PBEsol ΔSCF on r2SCAN+rVV10 geometries predicts that a surface Co atom (bonded to 9 Co, and to 2 N of the adsorbate; level with the adsorbate-free surface's top heavy atom) beside intact adsorbed N2O on pristine Co(0001) (coverage 1.19 per nm²) (remark: at best metastable, as a reacted form is lower; about the mean of a spin-split line) has a ΔBE(Co 2p3/2) vs. the substrate peak of -0.14 eV.